Calculations on the reaction Cr(C<sub>6</sub>H<sub>6</sub>)(CO)<sub>2</sub>(g) + e⁻ → Cr(C<sub>6</sub>H<sub>6</sub>)(CO)⁺(g) + CO(g) + 2e⁻ with PBE0-D3(BJ)//ωB97X-D3(BJ) (remark: not checked against measurements; a ground state's spin is unsure) yield a thermochemical reaction threshold ΔE(0 K) of 6.79 eV. Calculations on a Cl atom (bonded to Mo; accepting an H bond from O; Cl-Mo 2.36 Å) of intact adsorbed MoO2Cl2 on a-Ta<sub>2</sub>O<sub>5</sub> functionalized with OH at 4.7 groups/nm² (areal coverage of 0.79 per square nanometer) with PBEsol ΔSCF on r2SCAN+rVV10 geometries (remark: its lab check passed, but had no case like this; one small patch, and a learned potential made the glass; the surface is metastable, as it has a lower form) yield a binding energy E<sub>b</sub> of the chlorine 2p3/2 level with respect to the vacuum level of the surface without adsorbates (calibrated to one measured line) of 203.40 eV. Calculations on a pair made of a F substitutional on O and a La substitutional on Zr in ordered Hf<sub>0.5</sub>Zr<sub>0.5</sub>O<sub>2</sub> in Pc (polar orthorhombic phase, Hf and Zr in alternate (001) planes, charge +1, spin 1/2, on the O site with 2 Hf and 1 Zr at a mean 2.11 Å, about C1 symmetry, nucleus: Zr with 7 O at 2.02 to 2.29 Å, 2.12 Å from the atom with the most spin) with DD-PBE0 on HSE06 geometries (remark: a lower, rearranged state exists; the isotropic part lacks core polarization) yield a ⁹¹Zr anisotropic hyperfine coupling constant b (A∥ = a + 2b) of -0.82 MHz. With harmonic transition-state theory on r2SCAN+rVV10//rev-vdW-DF2, we obtain for the splitting of CHCHCCHC* into CHCHCCH* + C* on Mo/Si mixed-terminated MoSi<sub>2</sub>(110) (tetragonal phase) (remark: the same calculation in rev-vdW-DF2 missed its lab check on barriers) a log10 k<sub>fwd</sub> (s⁻¹) at 200 °C of -1.4, a log10 k<sub>fwd</sub> (s⁻¹) at 300 °C of 1.2, a log10 k<sub>fwd</sub> (s⁻¹) at 400 °C of 3.0 and a log10 of the reverse rate coefficient in s⁻¹ per surface site at 300 °C, for unit coverages of the reacting species of -0.5. Calculations on the aqueous equilibrium [Fe(H2O)6]²⁺ + C10H12N2O8⁴⁻ ⇌ [Fe(C10H12N2O8)]²⁻ + 6 H2O (ligand, in any protonation state: ethylenediaminetetraacetate) with ωB97M-V/SMD//B3LYP-D4 with 12 explicit outer waters (remark: this method missed its lab check; the method's mean absolute error on like measurements is 2.5 log units) yield a log K for binding at 25 °C of 29.5 and a standard free energy of reaction (ΔG°_r, 25 °C) of -168.1 kJ mol⁻¹. Calculations on the 102 O atoms in amorphous mixed oxide of indium, gallium and zinc in the atomic proportions 2:3:1 (pristine structure from quench run 3) with DFT-r2SCAN (remark: not checked against measurements; a learned potential made the glass) yield a mean initial-state ΔE<sub>B</sub>(O 1s) for the 9 sites with 2 Ga + 1 Zn coordination (zero at the mean of all O sites) of -0.03 eV, an initial-state O 1s core-level shift (CLS) from the mean binding energy of all O sites, averaged over the 5 with 3 Ga nearest neighbours of 0.43 eV, a mean initial-state ΔE<sub>B</sub>(O 1s) for the 12 sites with 2 In + 1 Ga coordination (zero at the mean of all O sites) of -0.39 eV, a mean initial-state ΔE<sub>B</sub>(O 1s) for the 7 sites with 2 In + 2 Ga coordination (zero at the mean of all O sites) of 0.44 eV, an average initial-state O 1s XPS chemical shift from the overall mean binding energy for the 8 atoms coordinated to 2 In, 1 Ga and 1 Zn of 0.00 eV and a mean initial-state ΔE<sub>B</sub>(O 1s) for the 5 sites with 3 In + 1 Ga coordination (zero at the mean of all O sites) of 0.18 eV. With r2SCAN with semicore states, we obtain for an O atom (bonded to 1 Ga and 2 Zn at 1.84 to 1.96 Å) (the higher in coupling of 2 such) in amorphous Ga-Zn oxide (Ga:Zn = 1:1) (defect-free, quenched sample 5) (remark: such values missed their lab check; a learned potential made the glass) a NQCC C_Q for ¹⁷O of 5.92 MHz. Calculations on the reaction Ni(tmeda)Cl2* + AlCl3* → Ni(tmeda)Cl* + AlCl4* on Al-terminated NiAl(100) (tmeda: tetramethylethylenediamine) with r2SCAN+rVV10//rev-vdW-DF2 (remark: this method puts whole depositions too far uphill) yield a reaction energy with each species adsorbed separately of 0.15 eV. Calculations on a Ga atom (neighbours O at 1.86, 1.89, 1.98 and 2.07 Å; H at 1.65 Å; nearest metal Zn at 3.01 Å; 1.65 Å from the defect) at an O vacancy with one H 3.3 Å away (charge -1; as H on metal; the missing O was bonded to 2 Ga and 1 Zn; the metals nearest to the vacant site are In at 1.5 Å, Ga at 1.8 Å, Zn at 2.1 Å, In at 3.2 Å and Ga at 3.3 Å) in amorphous mixed oxide of indium, gallium and zinc in the atomic proportions 1:2:1 with HSE06 ΔSCF on r2SCAN geometries (remark: not checked against measurements; a learned potential made the glass; metals trap two of the electrons, and in HSE06 such forms are almost never as stable as charge +1; without the cell's charged background, about 0.2 eV higher per unit of positive charge) yield an E<sub>B</sub>(Ga 2p) − ⟨E<sub>B</sub>(Ga 2p, defect-free film)⟩ of -0.22 eV. Calculations on the gas-phase protolysis TaH3Cp2 + PH3 → TaH2(PH2)Cp2 + H2 with r2SCAN-D4//ωB97X-D3(BJ) (remark: the same calculation in ωB97M-V missed its lab check on transition metals' reaction enthalpies) yield a molar reaction enthalpy Δ<sub>r</sub>H at T = 298 K of -20.3 kJ mol⁻¹. With r2SCAN+rVV10//rev-vdW-DF2, we obtain for the reaction Hf(CpH)(NH2)* → Hf(CpH)* + NH2* on Hf/N-terminated HfN(100) (remark: the same calculation in rev-vdW-DF2 missed its lab check) an activation energy (E<sub>a</sub>) relative to the adsorbed reactant state of 1.30 eV. Calculations on Sc on Hf's site next to Si on Hf's site in HfO2 in Pca21 (charge -2, C1 symmetry) with HSE06 at r2SCAN's lattice yield an average distance between the defect Si atom and 3 neighboring O atoms of 1.681 Å. Calculations on the recoil ejection of AlF from the surface of rearranged form of amorphous Al2O3 with F, then modified (O replaced by 2 F: 5.4 per nm²) (one trajectory at a recoil energy of 13.33 eV, collective outward-normal kick to AlF including bridging ligands, 1 Al-O, 3 Al-F and 1 F-Al surface bonds, Al 2.14 Å below the highest atom, 1.11 nm² cell, 0 K, departing species defined as the kicked atoms and any ligands hanging on them, excluding any that split off) with r2SCAN molecular dynamics (remark: a learned potential made the glass) yield a greatest force pulling the departing fragment back of 5.74 eV/Å and a rise of the departing fragment at the maximum attractive force of 0.53 Å. With PBEsol on r2SCAN geometries, we obtain for vacancy-mediated migration of Mg in ZrN in Fm-3m (substitutional on the Zr site, paired with V_Zr) (remark: the same calculation in r2SCAN missed its lab check) a diffusion activation energy at constant vacancy concentration of 4.22 eV. Calculations on a H interstitial in zincblende ZnS (spin magnetic moments of 1 and 0 μB in charge states 0 and -1, respectively) with DD-r2SCAN + one-dimensional multiphonon theory with HSE06 coupling (remark: one charge is never the lowest (negative U); from an extrapolated curve; other routes probably dominate; such values missed their lab check badly, and real capture can be far faster) yield a σ<sub>p</sub>(T = 300 K) for direct multiphonon capture of a hole at a defect of charge -1 of 1.2e-21 cm². Calculations on the vapor-phase conversion of ZrH<sub>2</sub>Cl<sub>2</sub> and SiH<sub>4</sub> into ZrH<sub>3</sub>Cl and SiH<sub>3</sub>Cl by exchange of ligands with ωB97M-V//ωB97X-D3(BJ) yield an Eckart transmission coefficient for the highest-energy transition state at 100 °C of 1, an Eckart transmission coefficient for the highest-energy transition state at 200 °C of 1, an Eckart transmission coefficient for the highest-energy transition state at 300 °C of 1 and an Eckart transmission coefficient for the highest-energy transition state at 400 °C of 1.